DFT results

MnPt$_3$Zn$_2$ (P4/mmm, no. 123) by r²SCAN => atomic volume 14.3 Å³/atom
BaInSn4 (F-43m) by r²SCAN => mean Bader effective charge Q$_B$ of Ba 1.21 e, mean Bader effective charge Q$_B$ of In 0.11 e, mean Bader effective charge Q$_B$ of Sn -0.33 e